DFT results

| Compound | System | Functional | Remark | Binding energy to a neighbouring Zr vacancy (positive if they attract) [eV] |
|---|---|---|---|---|
| Ag-for-Zr substitution in amorphous Ru50Zr50 | site average | RPBE on r2SCAN geometries | not checked against measurements; a learned potential made the glass; only 1 site gave a value; sites were chosen for an easy hop of the host's atom | -0.02 |